An F atom (bonded to Ti; one of 2 alike) of intact adsorbed TiF4 on hydroxyl-terminated α-Al2O3(0001) at a bridging OH coverage of 15.3 nm⁻² (areal coverage of 0.73 per square nanometer) was studied in PBEsol ΔSCF on r2SCAN+rVV10 geometries (remark: its lab check passed, but had no case like this), where its F 1s XPS peak position on a binding-energy scale zeroed at the adsorbate-free surface's vacuum level and calibrated with one measured line equals 689.45 eV.